First-principles data

PdNiSr6Ca2 [#38] by MACE-MPA-0 (machine-learned potential) -> Voigt–Reuss–Hill shear modulus 10.44 GPa, aggregate Young's modulus Y (VRH) 25.99 GPa, highest Gamma-point phonon wavenumber of the calculated cell 161.1 cm-1, E_mix (ref. CaSr3Pd and CaSr3Ni, both I4mm) 0.793 meV/atom, νH 0.245, polycrystalline longitudinal elastic wave velocity vl 3.235 km s⁻¹
Ba2MgAsSb [Cmc21] by PET-MAD-S 1.6 (machine-learned potential) -> Voigt–Reuss–Hill shear modulus 19.96 GPa, aggregate Young's modulus Y (VRH) 49.82 GPa, νH 0.248, polycrystalline longitudinal elastic wave velocity vl 3.566 km s⁻¹, transverse sound velocity vt of the polycrystalline aggregate 2.064 km s⁻¹, elastic Debye temperature θD 208.2 K
Ti2VSi2Ge [Cmmm] by PET-MAD-S 1.6 (machine-learned potential) -> Voigt–Reuss–Hill shear modulus 41.21 GPa, aggregate Young's modulus Y (VRH) 112.0 GPa, νH 0.359, polycrystalline longitudinal elastic wave velocity vl 5.946 km s⁻¹, transverse sound velocity vt of the polycrystalline aggregate 2.785 km s⁻¹, elastic Debye temperature θD 384.1 K
CoCu5Al [I4mm] by SevenNet-0 (machine-learned potential) -> Voigt–Reuss–Hill shear modulus 43.99 GPa, aggregate Young's modulus Y (VRH) 120.5 GPa, elastic stiffness c11 217.9 GPa, elastic stiffness c12 107.4 GPa, elastic stiffness c13 139.3 GPa, elastic stiffness c33 183.4 GPa
Ni3AuInBi [P3m1] by SevenNet-0 (machine-learned potential) -> Voigt–Reuss–Hill shear modulus 11.62 GPa, aggregate Young's modulus Y (VRH) 33.77 GPa, elastic stiffness c11 141.2 GPa, elastic stiffness c12 120.4 GPa, elastic stiffness c13 99.14 GPa, elastic stiffness c33 168.3 GPa
Ir4Co4RhTi3 [#10] by DFT (PBEsol) -> Voigt–Reuss–Hill shear modulus 140.8 GPa, aggregate Young's modulus Y (VRH) 361.4 GPa, highest Gamma-point phonon wavenumber of the calculated cell 292.7 cm-1, E_mix (ref. Ti3RhCo8 and Ti3RhIr8, both P2/m) -10.36 meV/atom, νH 0.283, polycrystalline longitudinal elastic wave velocity vl 5.854 km s⁻¹
InGaB2As4 [P1] by SevenNet-0 (machine-learned potential) -> Voigt–Reuss–Hill shear modulus 25.08 GPa, aggregate Young's modulus Y (VRH) 67.70 GPa, νH 0.350, empirically estimated Vickers hardness 3.787 GPa, polycrystalline longitudinal elastic wave velocity vl 4.443 km s⁻¹, transverse sound velocity vt of the polycrystalline aggregate 2.135 km s⁻¹
Cu2GeO3 [#9] by MACE-MPA-0 (machine-learned potential) -> Voigt–Reuss–Hill shear modulus 17.91 GPa, aggregate Young's modulus Y (VRH) 49.29 GPa, νH 0.376, polycrystalline longitudinal elastic wave velocity vl 4.135 km s⁻¹, transverse sound velocity vt of the polycrystalline aggregate 1.843 km s⁻¹, elastic Debye temperature θD 263.3 K
Al2Au3NiZr2 [#156] by EAM (force field) -> Voigt–Reuss–Hill shear modulus 8.81 GPa, aggregate Young's modulus Y (VRH) 25.70 GPa, elastic stiffness c11 103.8 GPa, elastic stiffness c12 102.0 GPa, elastic stiffness c13 83.65 GPa, elastic stiffness c33 176.9 GPa
Ag3Pt2Sc3 [#189] by MACE-MPA-0 (machine-learned potential) -> Voigt–Reuss–Hill shear modulus 34.38 GPa, aggregate Young's modulus Y (VRH) 90.16 GPa, elastic stiffness c11 137.8 GPa, elastic stiffness c12 63.78 GPa, elastic stiffness c13 56.01 GPa, elastic stiffness c33 100.9 GPa
Pd2ZrLaSb2 [#164] by PET-OMat-S (machine-learned potential) -> Voigt–Reuss–Hill shear modulus 36.65 GPa, aggregate Young's modulus Y (VRH) 97.05 GPa, elastic stiffness c11 173.1 GPa, elastic stiffness c12 78.68 GPa, elastic stiffness c13 65.19 GPa, elastic stiffness c33 100.8 GPa
In3Ag2Au5 [#15] by MACE-MPA-0 (machine-learned potential) -> Voigt–Reuss–Hill shear modulus 9.28 GPa, aggregate Young's modulus Y (VRH) 26.73 GPa, νH 0.440, polycrystalline longitudinal elastic wave velocity vl 2.605 km s⁻¹, transverse sound velocity vt of the polycrystalline aggregate 0.855 km s⁻¹, elastic Debye temperature θD 106.4 K
ordered Ga0.25Al0.75As0.25Sb0.75 [#156] by MACE-MPA-0 (machine-learned potential) -> Voigt–Reuss–Hill shear modulus 25.65 GPa, aggregate Young's modulus Y (VRH) 66.33 GPa, elastic stiffness c11 87.26 GPa, elastic stiffness c12 38.49 GPa, elastic stiffness c13 31.42 GPa, elastic stiffness c33 104.0 GPa
KAs2 [#12] by MACE-MPA-0 (machine-learned potential) -> Voigt–Reuss–Hill shear modulus 9.08 GPa, aggregate Young's modulus Y (VRH) 23.65 GPa, νH 0.302, polycrystalline longitudinal elastic wave velocity vl 2.993 km s⁻¹, transverse sound velocity vt of the polycrystalline aggregate 1.593 km s⁻¹, elastic Debye temperature θD 172.0 K
Pb2ZnPt3 [#63] by SevenNet-l3i5 (machine-learned potential) (remark: doubtful: it relaxed to a cell whose proportions differ from the given one's by over 8%) -> Voigt–Reuss–Hill shear modulus 24.83 GPa, aggregate Young's modulus Y (VRH) 68.49 GPa, highest Gamma-point phonon wavenumber of the calculated cell 219.5 cm-1, νH 0.379, polycrystalline longitudinal elastic wave velocity vl 3.005 km s⁻¹, transverse sound velocity vt of the polycrystalline aggregate 1.326 km s⁻¹
CuLaO3 [#40] by MACE-MPA-0 (machine-learned potential) -> Voigt–Reuss–Hill shear modulus 47.91 GPa, aggregate Young's modulus Y (VRH) 126.9 GPa, νH 0.325, polycrystalline longitudinal elastic wave velocity vl 5.626 km s⁻¹, transverse sound velocity vt of the polycrystalline aggregate 2.868 km s⁻¹, elastic Debye temperature θD 394.4 K
SnZnIrSr [#160] by MACE-MPA-0 (machine-learned potential) -> Voigt–Reuss–Hill shear modulus 23.38 GPa, aggregate Young's modulus Y (VRH) 61.68 GPa, elastic stiffness c11 97.79 GPa, elastic stiffness c12 48.01 GPa, elastic stiffness c13 35.03 GPa, elastic stiffness c33 83.70 GPa
AgRbS3 [#15] by PET-OMat-S+D3(BJ) (machine-learned potential) -> Voigt–Reuss–Hill shear modulus 7.02 GPa, aggregate Young's modulus Y (VRH) 18.87 GPa, highest Gamma-point phonon wavenumber of the calculated cell 410.5 cm-1, νH 0.343, polycrystalline longitudinal elastic wave velocity vl 2.800 km s⁻¹, transverse sound velocity vt of the polycrystalline aggregate 1.368 km s⁻¹
MoWSi3C5 [Cm] by MACE-MPA-0 (machine-learned potential) -> Voigt–Reuss–Hill shear modulus 76.82 GPa, aggregate Young's modulus Y (VRH) 201.5 GPa, highest Gamma-point phonon wavenumber of the calculated cell 652.7 cm-1, E_mix (ref. W2Si3C5 and Mo2Si3C5, both Imm2) -0.358 meV/atom, νH 0.311, polycrystalline longitudinal elastic wave velocity vl 6.780 km s⁻¹
SnLi2K2Te4 [#42] by MACE-MPA-0+D3(BJ) (machine-learned potential) -> Voigt–Reuss–Hill shear modulus 12.26 GPa, aggregate Young's modulus Y (VRH) 30.76 GPa, νH 0.254, polycrystalline longitudinal elastic wave velocity vl 2.937 km s⁻¹, transverse sound velocity vt of the polycrystalline aggregate 1.686 km s⁻¹, elastic Debye temperature θD 177.8 K
Zn2Hg2Cd3S7 [#160] by DFT (PBEsol) -> Voigt–Reuss–Hill shear modulus 19.53 GPa, aggregate Young's modulus Y (VRH) 53.19 GPa, elastic stiffness c11 91.75 GPa, elastic stiffness c12 47.62 GPa
SnPd8Pt2 [#12] by MACE-MPA-0 (machine-learned potential) -> Voigt–Reuss–Hill shear modulus 49.40 GPa, aggregate Young's modulus Y (VRH) 134.9 GPa, νH 0.366, polycrystalline longitudinal elastic wave velocity vl 4.237 km s⁻¹, transverse sound velocity vt of the polycrystalline aggregate 1.948 km s⁻¹, elastic Debye temperature θD 260.6 K
ZnCo2Ge [#123] by MACE-MPA-0 (machine-learned potential) -> Voigt–Reuss–Hill shear modulus 67.59 GPa, aggregate Young's modulus Y (VRH) 180.3 GPa, elastic stiffness c11 246.7 GPa, elastic stiffness c12 156.0 GPa, elastic stiffness c13 152.0 GPa, elastic stiffness c33 220.7 GPa
Cu2AgCo3 [#6] by MACE-MPA-0 (machine-learned potential) -> Voigt–Reuss–Hill shear modulus 54.42 GPa, aggregate Young's modulus Y (VRH) 143.4 GPa, νH 0.317, polycrystalline longitudinal elastic wave velocity vl 4.728 km s⁻¹, transverse sound velocity vt of the polycrystalline aggregate 2.446 km s⁻¹, elastic Debye temperature θD 351.0 K